DFT results

| Formula | Symmetry | Case | Functional | Density of states within about 0.2 eV of the Fermi level [states/eV per atom] |
|---|---|---|---|---|
| MnP-type NiSi(001) surface | - | 5.5 Å thick film | DFT (PBE) | 0.577 |
| La2Sb | I4/mmm | (100) surface, 4.7 Å film | DFT (PBE) | 1.893 |